DFT results

According to OFR2, TaV2 Laves phase in Fd-3m has a spin moment per Ta atom of 0.00 Bohr magnetons and a spin moment per V atom of 0.00 Bohr magnetons.
According to BEEF-vdW, monoclinic tantalum trichloride in C2/m has a spin moment per Ta atom of 0.00 Bohr magnetons.